We ran GFN1-xTB (tight binding) on CuPt-ordered AsGa₂P (+1% biaxial strain in the (0001) plane) and found that its softest optical mode frequency at q = 0 (negative if unstable) is 59.17 cm-1.